Computed values

HSE06 run on KTcCl6 [I-4, no. 82] finished: calculated minimum direct band gap = 0.58 eV
HSE06 run on PdI2Br2 [P2/c, no. 13] finished: calculated minimum direct band gap = 0.25 eV
HSE06 run on SnBrCl [Pnma, no. 62] finished: calculated minimum direct band gap = 3.40 eV
HSE06 run on Cs2AgGaBr6 [R-3m, no. 166] finished: calculated minimum direct band gap = 1.82 eV